First-principles data

1. surface step CH2C* + O* → CHC* + OH* on the (100) face of rhodium: optB88-vdW//rev-vdW-DF2 (remark: not checked against measurements) reaction energy with each species adsorbed separately -0.17 eV
2. decomposition of surface-bound CHC(C)OH to surface-bound CHC(C)O and hydrogen adatom on Ir(100): rev-vdW-DF2 (remark: not checked against measurements) reaction energy with each species adsorbed separately -0.08 eV
3. bare α-Al2O3(0001), reaction SiH4 → SiH3* + H* (dissociative adsorption), 1.37 nm² cell: HSE06-D3(BJ)//r2SCAN+rVV10 (remark: not checked against measurements; other bonds change too) ΔE_rxn (separated reactants → product) -2.23 eV
4. bare bixbyite Y2O3(111), ligand transfer O* + SO2Cl2 → O-SO2Cl* + Cl*, which hands Cl to a top Y atom (originally bonded to 5 O), 1.94 nm² cell: RPBE//r2SCAN+rVV10 (remark: not checked against measurements; the ligand ends on another atom) minimum ΔE_rxn over the sites sampled (separated reactants → product) -3.11 eV
5. elementary step AlH(CH3)2* → Al(CH3)2* + H* on the Al termination of Al3Ta(110) at 17.9 nm⁻² Ta precoverage, 1.4 nm² cell: r2SCAN+rVV10//rev-vdW-DF2 (remark: this method puts whole depositions too far uphill; it may split as it lands) reaction energy with each species adsorbed separately -0.80 eV
6. (2×1)-reconstructed Si(100) surface with each dimer atom capped by a single H, etch step F2(g) → F (on the site's neighbour Si) + F (on the site's neighbour Si), with the surface's Si-Si and Si-Si parted (the first reaction of F2 near the C-Si back bond of (*Si)2(*SiH)CH; C in place of the reacting Si atom), 1.18 nm² cell: HSE06-D3(BJ)//r2SCAN+rVV10 (remark: not checked against measurements) reaction energy ΔEr (product relative to isolated reactants) -5.38 eV
7. β-Si3N4(0001) with NH2 at 6.0 × 10¹⁴ cm⁻² and NH at 6.0 × 10¹⁴ cm⁻², reaction N-SiH(NMe2)2* + N → N-SiH(NMe2)(NMeCH2)* + NH (hydrogen abstraction by a radical; following N-H* + SiH(NMe2)3 → N-SiH(NMe2)2* + HNMe2; the grafted Si is bonded to one NH of the surface), 1.50 nm² cell: r2SCAN+rVV10 (remark: not checked against measurements) final-state energy with the by-product desorbed, referenced to the isolated reactants 0.40 eV, reaction energy from isolated reactants to adsorbed products (before desorption) 0.01 eV, energy required to desorb the gaseous product 0.39 eV
8. SiCl3F* dissociation to SiCl2F* and Cl* on C54-phase TiSi2(131) with mixed Si/Ti termination (indexed with a < b < c): rev-vdW-DF2 (remark: not checked against measurements) reaction energy with each species adsorbed separately -2.46 eV
9. the reaction MoCl4* + SiI3* → MoCl3* + SiClI3* on Si-terminated Mo5Si3(110): rev-vdW-DF2 (remark: this method puts whole depositions too far uphill; a bond is so stretched that an adsorbate may be little more than its pieces) reaction energy with each species adsorbed separately -1.03 eV
10. formation of 2 OH* from H2O* and O* on the Si/Ti-terminated (0001) facet of Ti5Si3: RPBE//rev-vdW-DF2 (remark: not checked against measurements; the program warned about an electronic state; an adsorbed atom has sunk below the surface) reaction energy with each species adsorbed separately -0.42 eV
11. *AlH(CH3)2I + *Cu → *AlH(CH3)I + *Cu(CH3) on CuAl2(101) (θ phase, Al/Cu-terminated): r2SCAN+rVV10//rev-vdW-DF2 (remark: this method puts whole depositions too far uphill; a bond is so stretched that an adsorbate may be little more than its pieces) reaction energy with each species adsorbed separately 0.27 eV
12. Si0.75Ge0.25(001)-(2×1) with H background coverage around the reaction site, reaction Ge2H6(g) → GeH3* + GeH3* (dissociative adsorption) at the two atoms of one dimer (bare Si and bare Si), 2.41 nm² cell: RPBE//r2SCAN+rVV10 (remark: not checked against measurements; one random arrangement of the alloy; other bonds change too; the product isn't quite the equation's) ΔE_rxn from the separated reactants to the product -0.58 eV
13. reaction Ir(CH2CHCH2)(CH2CCH2)* → Ir(CH2CHCH2)* + CH2CCH2* on Si-terminated IrSi(011) (axes b < a < c) precovered with 15.3 Si per nm², 1.57 nm² cell: r2SCAN+rVV10//rev-vdW-DF2 (remark: this method puts whole depositions too far uphill; the surface itself rearranges; an adsorbed state may be short-lived; the layer is metastable) reaction energy with each species adsorbed separately -1.95 eV
14. reaction TaH3(cyclo[CCHCHCHCH])(Cp)* → TaH3(Cp)* + cyclo[CCHCHCHCH]* on N-terminated ε-TaN(10-11): rev-vdW-DF2 (remark: this method puts whole depositions too far uphill; an adsorbate's ring lies on the surface, and has nearly left its metal) reaction energy with each species adsorbed separately -0.27 eV
15. clean W(110), reaction InMe3 → InMe2* + Me* (dissociative adsorption), 1.13 nm² cell: rev-vdW-DF2//r2SCAN+rVV10 (remark: not checked against measurements) best-site reaction energy, separated reactants to product (best of the sites found) -2.84 eV
16. AlH2Cl(a) → AlHCl(a) + H(a) on the Al-terminated (10-11) face of Ni2Al3: optB88-vdW//rev-vdW-DF2 (remark: this method puts whole depositions too far uphill) reaction energy with each species adsorbed separately 0.06 eV
17. LaF3(0001), ligand transfer F* + AlH(CH3)2 → H* + AlF(CH3)2, which hands H to a top La atom (originally bonded to 9 F), 1.33 nm² cell: ωB97M-V//r2SCAN+rVV10 (remark: not checked against measurements; other bonds change too) energy change of reaction, separated reactants to products after desorption 0.51 eV, reaction energy from the separated reactants to the adsorbed products, before desorption -1.25 eV, energy change on desorption of the gaseous product 1.76 eV
18. the reaction SiH2OCH3* → SiHOCH3* + H* on Si-terminated HfSi(210) (axes b < c < a): r2SCAN+rVV10//rev-vdW-DF2 (remark: not checked against measurements) reaction energy with each species adsorbed separately 0.17 eV
19. the reaction CH3CH2I* → CH2CH2I* + H* on Mo(110) precovered with 5.3 I per nm², 1.12 nm² cell: optB88-vdW//rev-vdW-DF2 (remark: not checked against measurements; the layer rearranges into a higher form than its reference, and a lower one may exist) reaction energy with each species adsorbed separately 0.45 eV
20. amorphous SiOCN with 11% H (modelled as Si40O40N18C10H14), reaction Si-N + HBr → Si-Br + H-N of one molecule with one Si-N bond, at one 1.69 Å bond picked for a low transition state, with the attacked Si bonded to 2 O and 2 N, and the leaving N to 1 H and 2 Si at angles of 117° and 135° to the bond: r2SCAN on r2SCAN+rVV10 geometries (remark: the same calculation in r2SCAN+rVV10 missed its lab check on reaction energies; the glass is a bond-switching model; the attacked bond doesn't fully break) energy of reaction from the separated gas molecule and glass, negative when energetically favored -0.12 eV
21. reaction Co(acac)3* → Co(acac)2* + acac* on Si-terminated CoSi2(111) precovered with 4.0 Si per nm², 1.49 nm² cell, acac: acetylacetonate: RPBE//rev-vdW-DF2 (remark: this method puts whole depositions too far uphill; the surface itself rearranges) reaction energy with each species adsorbed separately -0.72 eV
22. a-SiO2 slab with a surface OH concentration of 4.1 per nm², reaction O-H* + O-P(NMe2)2* → (O)2P(NMe2)* + HNMe2 (later ligand exchange; following O-H* + P(NMe2)3 → O-P(NMe2)2* + HNMe2; the grafted P is bonded to one O of the surface), 1.45 nm² cell: RPBE//r2SCAN+rVV10 (remark: not checked against measurements; one patch of a glass that a learned potential made) energy of reaction including desorption of the gaseous product -0.13 eV, reaction energy to the bound products, pre-desorption -0.34 eV, energy required to desorb the gaseous product 0.21 eV
23. reaction AlH(Me-amd)* → Al(Me-amd)* + H* on Al/Cu-terminated η2-CuAl(001) (axes b < c < a), Me-amd: N,N'-dimethylacetamidinate: rev-vdW-DF2 (remark: this method puts whole depositions too far uphill) reaction energy with each species adsorbed separately 0.70 eV
24. OH/H-terminated Ge(100)-(2×1) (one of each per dimer, all OH on one side of the row), etch step (*Ge)2(*GeH)Ge(OH) + HCl(g) → (*Ge)2GeCl(OH) + *GeH2 (HCl breaking the Ge-Ge dimer bond), at the Ge that starts bonded to O at 1.80, Ge at 2.44, Ge at 2.45 and Ge at 2.51 Å, whose 2.51 Å bond breaks, 1.28 nm² cell: HSE06-D3(BJ)//r2SCAN+rVV10 with a ωB97M-V cluster correction (remark: not checked against measurements) reaction energy ΔEr (product relative to isolated reactants) -0.72 eV
25. reaction Al(N(CH3)2)2(CH3)* → Al(N(CH3)2)(CH3)* + N(CH3)2* on Al-terminated D023-ZrAl3(110): RPBE//rev-vdW-DF2 (remark: this method puts whole depositions too far uphill) reaction energy with each species adsorbed separately -0.50 eV
26. bare Ru(0001), reaction AlHMe2 → AlMe2* + H* (dissociative adsorption), 1.01 nm² cell: RPBE//r2SCAN+rVV10 (remark: not checked against measurements) best-site reaction energy, separated reactants to product (best of the sites found) -1.81 eV
27. vitreous Hf2Si2O5N2, reaction Hf-O + HCl → Hf-Cl + H-O of one molecule with one Hf-O bond, lowest found in a search over such bonds: r2SCAN+rVV10 (remark: this method missed its lab check on reaction energies; a learned potential made the glass; the search is unsure in glasses with a metal; the attacked bond doesn't fully break) energy of reaction from the separated gas molecule and glass, negative when energetically favored -1.92 eV
28. the reaction SiH2Cl2* → SiHCl2* + H* on Si-terminated PtSi(011) (axes b < a < c) precovered with 6.3 Cl per nm², 1.58 nm² cell: RPBE//rev-vdW-DF2 (remark: not checked against measurements; the surface itself rearranges) reaction energy with each species adsorbed separately 1.16 eV
29. dissociation of adsorbed C2H5 into adsorbed C2H4 and H on the Al/Ru-terminated RuAl(110) surface: optB88-vdW//rev-vdW-DF2 (remark: not checked against measurements) reaction energy with each species adsorbed separately -0.45 eV
30. hybrid organosilica glass (SiCOH) with CH2 substituted for one in four bridging oxygens (simulation cell Si32C16O48H32), reaction Si-C + H2S → Si-SH + H-C of one molecule with one Si-C bond, at one 1.87 Å bond picked for a low transition state, with the attacked Si bonded to 2 O and 2 C, and the leaving C to 2 H and 2 Si at angles of 109°, 110° and 111° to the bond: r2SCAN+rVV10 (remark: this method missed its lab check on reaction energies; the glass is a bond-switching model) energy of reaction from the separated gas molecule and glass, negative when energetically favored 0.36 eV
31. cleavage of the ring–SiCl bond in cyclo[CH(SiCl)CHCHCHCH]*, giving (Cp)* and SiCl*, on the (010) face of ScSi terminated by Sc/Si (axes c < a < b): optB88-vdW//rev-vdW-DF2 (remark: not checked against measurements; a bond is so stretched that an adsorbate may be little more than its pieces) reaction energy with each species adsorbed separately -2.17 eV
32. vitreous GeS2, reaction S-S + HBr → S-Br + H-S of one molecule with one S-S bond, mean over 3 typical bonds: rev-vdW-DF2 on r2SCAN+rVV10 geometries (remark: the same calculation in r2SCAN+rVV10 missed its lab check on reaction energies; a learned potential made the glass; many such bonds gave no path) energy of reaction from the separated gas molecule and glass, negative when energetically favored 0.26 eV